According to ωB97M-V//r²SCAN+rVV10, the ligand transfer F* + Zn(CH3)2 → CH3* + ZnF(CH3), which hands CH3 to a top In atom (originally bonded to 6 F) on InF3(01-12) (1.17 nm² cell) (remark: not checked against measurements) has a pre-reaction adsorption energy, negative for a bound state of -0.36 eV, a reaction energy from the separated reactants to the adsorbed products, before desorption of -1.31 eV and a ΔEr between separated reactants and separated products, surface in its lowest-lying structure found of 0.49 eV.
At the r²SCAN level, an O atom (bonded to 1 In and 2 Ga; 3.29 Å from the defect) at interstitial H (charge +1; as a hydroxyl; nearest metals Ga at 2.5 Å, Zn at 2.5 Å, Zn at 2.6 Å, In at 2.8 Å and Ga at 3.0 Å) in amorphous phase of In-Ga-Zn-O with 1:2:1 cation stoichiometry (remark: not checked against measurements; a learned potential made the glass; without the cell's charged background, about 0.2 eV higher per unit of positive charge; with the core hole its sign may differ) shows an O 1s BE shift (initial state only) vs. mean O BE of the defect-free film of -0.11 eV and an initial-state chemical shift of the O 1s XPS binding energy from the same atom's defect-free value of 0.03 eV.
According to GGA-PBEsol, N at a vacancy of Pd near Pd on Al's site in Pd₂Al₃ [P-3m1] (replacing one 1a Al atom) (remark: not checked against measurements; probably only metastable against splitting into two defects) has a formation energy relative to the N_i–V_Al pair, vacancy on the 1an Al site of -0.35 eV.
According to HSE06//r²SCAN+rVV10, the diamond(100)-(2×1) surface with H on both atoms of every dimer, one each, following adsorption of 2.0 HF per nm² (1.01 nm² cell) (remark: a rebuilt layer, which a real surface needn't reach; r2SCAN+rVV10 missed its lab check on level shifts) has a valence band edge of the top half of the slab, referenced to the vacuum level of -5.66 eV and a CBM of the slab's upper half vs. vacuum of -0.82 eV.
According to ωB97X-D3(BJ), the Si(CH₃)₄ + Cl → Si(CH₂)(CH₃)₃ + HCl abstraction transition state in the gas phase (doublet path) has an absolute value of the imaginary frequency of 1020 cm^-1, a Hirshfeld partial charge summed over the first reactant's atoms of 0.19 e and a spin density summed over the first reactant's atoms of 0.65.
At the PBEsol ΔSCF on r²SCAN geometries level, Ta on Hf's site next to a vacancy of O in HfZrO4 [Pc] (polar orthorhombic phase, Hf and Zr in alternate (001) planes, charge -3, on the O site with 2 Zr at 2.04 to 2.16 Å and 1 Hf at 2.13 Å, atom: Ta with 5 O at 2.07 to 2.49 Å and 1 Zr at 2.79 Å, part of the defect) (remark: such values missed their lab check, which had only other elements; the frozen core may make Ta's shifts 10 to 20% too large) shows a Ta 4f XPS chemical shift vs. Ta on the Hf site (q = +1) of -4.01 eV.
According to r²SCAN ΔSCF on r²SCAN+rVV10 geometries, a surface O atom (bonded to H and 3 La; 0.3 Å below the adsorbate-free surface's top heavy atom; one of 2 alike) beside reacted SiCl4 (split into Cl3Si (on O) and Cl (on La)) on hydroxyl-terminated hexagonal La₂O₃(0001) with a surface OH density of 10.0 nm⁻² (coverage 0.83 per nm²) (remark: its lab check passed, but had no case like this; one of several forms of this termination; the surface is metastable, as it has a lower form; the substrate's O line converged slowly; other products may be lower; a little less sure, as it converged slowly) has an O 1s BE shift from the substrate signal of 2.10 eV and a ΔBE_final(O 1s) vs. substrate peak of 1.39 eV.
According to r²SCAN with a full core hole, an O atom (neighbours Ga at 1.86 Å (which has 4 O), Ga at 1.91 Å (5 O), In at 2.14 Å (6 O); 3.73 Å from the defect) at an O vacancy (charge +2; the missing O was bonded to 1 In and 2 Ga; nearest metals Ga at 2.5 Å, In at 2.7 Å, In at 3.4 Å, Ga at 3.6 Å and Ga at 3.7 Å) in amorphous In-Ga mixed oxide with a molar In-to-Ga ratio of 1:5 (1 eV broadening, energy scale calibrated to ZnO's measured peak) (remark: not checked against measurements; a learned potential made the glass; includes a lasting rearrangement of the glass) has a peak absorption cross section at the oxygen K edge (1st peak out of 3) of 0.99 Mb, a peak absorption cross section at the oxygen K edge (2nd peak out of 3) of 0.84 Mb and an oxygen K-edge X-ray absorption cross section at peak 3 of 3 of 0.89 Mb.
At the HSE level, substitutional N on an O site near the amorphous HfO₂/amorphous InGaZn₄O₇ interface (1.9 Å into the amorphous InGaZn4O7 from interface 2, at a site bonded to 1 Ga + 1 In + 2 Zn) (remark: one site in one model; a metastable level; the glass itself may hold the carrier; a nearby site is lower; a lower state of another sort isn't counted; includes a wider rearrangement of the stack; not converged with the cell's size; this method missed its lab check; includes rebonding) shows a Franck–Condon (vertical) transition level from charge +5 to +4, above Ev of a-InGaZn₄O₇ of 2.87 eV, an ionic relaxation energy in charge state +4 after a vertical transition from charge state +5 of 0.73 eV and a mass-weighted displacement ΔQ between charge states +5 and +4 of 24.1 amu^½ Å.
At the r²SCAN+rVV10 level, the reaction Al* + 3 HCl(g) + THF(g) → Al vacancy holding 3 H + AlCl3(THF)(g) at a top Al atom (originally bonded to 3 O) on clean α-Al₂O₃(0001) surface (1.37 nm² cell) (remark: not checked against measurements) shows an overall reaction energy per atom removed of -3.05 eV.
At the HSE level, an O vacancy holding one H (charge 0; as H on metal; the missing O was bonded to 1 In, 1 Ga and 1 Zn; nearest metals Zn at 1.4 Å, Ga at 2.0 Å, In at 3.0 Å, In at 3.2 Å and Ga at 3.3 Å) in melt-quenched amorphous InGaZnO₄ (quench rate 270 K/ps) (remark: not checked against measurements; a learned potential made the glass; it may ionize in a larger cell) shows an energy of charge state q minus the mean energy of states q−1 and q+1 (q is never stable when positive) of 2.17 eV.
At the HSE06 on r²SCAN geometries level, a Ga atom (bonded to 4 O; 2.63 Å from the defect) at an O vacancy with one H 3.2 Å away (charge -1; as H on metal; the missing O was bonded to 1 In and 2 Ga; the metals nearest to the vacant site are In at 1.7 Å, Ga at 1.7 Å, Ga at 2.2 Å, Ga at 2.6 Å and Ga at 3.5 Å) in amorphous In-Ga mixed oxide with a molar In-to-Ga ratio of 1:1 (remark: such values missed their lab check; a learned potential made the glass; metals trap two of the electrons, and in HSE06 such forms are almost never as stable as charge +1; includes a lasting rearrangement of the glass) shows a ⁷¹Ga quadrupole coupling constant (C_Q) of -15.7 MHz.
According to LDA on r²SCAN+rVV10 geometries, an MFM capacitor at V = 0 (film: Pca21 ZrO₂ (001), both electrodes: TiN (111) with Ti termination) (8 cation planes thick, rock-salt TiN strained to fit the film, abrupt single-domain model, polarization counted from cubic fluorite) (remark: the same calculation in r2SCAN+rVV10 missed its lab check; a band edge is near the Fermi level in r2SCAN+rVV10, so carriers may spill into the film; electrons in the film probably pin an interface's barrier; includes any change in the interface's bonding) has a change in electron barrier height on polarisation reversal (pointing away from the electrode minus towards it) of 0.42 eV.
At the ωB97X-D3(BJ) level, the pre-reactive complex for the protonolysis reaction AlH(CH₃)₂ + CH₃SH → Al(CH₃S)(CH₃)₂ + H₂ in the gas phase (singlet) shows a length of the Al–H bond that is cleaved in the reaction of 1.61 Å, a MBO(Al–H) for the bond broken during the reaction of 0.94, a length of the H–S bond that is cleaved in the reaction of 1.34 Å, a MBO(H–S) for the bond broken during the reaction of 0.95, a separation of the aluminum and sulfur atoms between which the reaction forms a bond of 2.50 Å and a Mayer bond order (MBO) of the Al–S bond created during the reaction of 0.43.
At the r²SCAN level, an O atom (bonded to 2 Ga and 1 Zn; 3.72 Å from the defect) at interstitial H (charge +1; as a hydroxyl; nearest metals Zn at 2.4 Å, Zn at 2.6 Å, Zn at 2.8 Å, Ga at 2.9 Å and In at 3.0 Å) in amorphous phase of In-Ga-Zn-O with 1:1:2 cation stoichiometry (remark: not checked against measurements; a learned potential made the glass; includes a lasting rearrangement of the glass; without the cell's charged background, about 0.2 eV higher per unit of positive charge; with the core hole its sign may differ) shows an O 1s BE shift (initial state only) vs. mean O BE of the defect-free film of -0.09 eV and an initial-state chemical shift of the O 1s XPS binding energy from the same atom's defect-free value of 0.00 eV.
At the DD-r²SCAN level, germanium substituting for boron in c-boron arsenide (net spin 0 μB at charge +1 and 1 μB at charge 0) (remark: such values missed their lab check) shows a Franck–Condon relaxation energy in charge state +1 after a vertical transition from charge state 0 of 0.02 eV, a S (q = +1, from the q = 0 geometry) of 0.64, an effective phonon frequency ħΩ for charge state +1 in the +1/0 configuration coordinate diagram of 36 meV, a Franck–Condon relaxation energy in charge state 0 after a vertical transition from charge state +1 of 0.02 eV, a S (q = 0, from the q = +1 geometry) of 0.61 and an effective phonon frequency ħΩ for charge state 0 in the +1/0 configuration coordinate diagram of 33 meV.